HISS predicts that a 2D slab of silver tungsten selenide Ag2WSe4 (I-42m) (1L) has a VBM depth below vacuum of 5.8 eV.
r2SCAN gives a substitutional Ta impurity at the Re site in a sheet of zirconium rhenium sulfide ZrReS4 (substitution level 1/6) a VBM depth below vacuum of 5.8 eV.
HSE06 predicts that a (11-20)-oriented surface of potassium zinc phosphide KZnP (P63/mmc) (8.1 Å thick film) has a VBM depth below vacuum of 4.2 eV.
HSE06 gives a (001)-oriented surface of indium bromide InBr2 (Pnna) (10.3 Å thick film) a VBM depth below vacuum of 7.2 eV.
PBEsol+D3 gives a 2D slab of InSiS3 a VBM depth below vacuum of 5.7 eV.
r2SCAN+rVV10 predicts that a 2D slab of hafnium zirconium titanium selenide HfZrTi2Se8 (C2/m) (1L) has a VBM depth below vacuum of 5.6 eV.
r2SCAN predicts that a (010)-oriented LiC2HO2 surface (P-1) (9.4 Å thick film) has a VBM depth below vacuum of 6.6 eV.
LDA predicts that a (010)-oriented slab of strontium zinc oxide Sr2Zn3O5 (around 8 Å in thickness, indices relative to the ordered structure's axes) has a VBM depth below vacuum of 4.8 eV.
r2SCAN+rVV10 predicts that a (100)-oriented Al5P4Sb surface (I-4) (8.8 Å thick film) has a VBM depth below vacuum of 4.9 eV.
r2SCAN gives the (010) surface of Ge6TeSe5 (Cm) (17.8 Å film) a VBM depth below vacuum of 5.0 eV.
LDA predicts that a 2D slab of calcium mercury bromide Ca2HgBr6 (C2/m) (4-layer stack) has a VBM depth below vacuum of 7.3 eV.
rVV10 predicts that a 2D slab of Pt5Se9Te (Cm) (2-layer stack) (remark: doubtful) has a VBM depth below vacuum of 5.1 eV.
r2SCAN gives a (110)-oriented surface of lanthanum niobium oxide LaNb2O6 (C2/m) (14.7 Å thick film) a VBM depth below vacuum of 3.7 eV.
HSE06+D3 gives a sheet of GaSe2 (P-1) (4 layers) a VBM depth below vacuum of 5.2 eV.
PBEsol+D3(BJ) gives a (010)-oriented SrLaAuSTe2 surface (Cmcm) (14.4 Å thick film) a VBM depth below vacuum of 3.5 eV.
TASK predicts that a (10-10)-oriented HfPo surface (P63/mmc) (6.4 Å thick film) has a VBM depth below vacuum of 3.4 eV.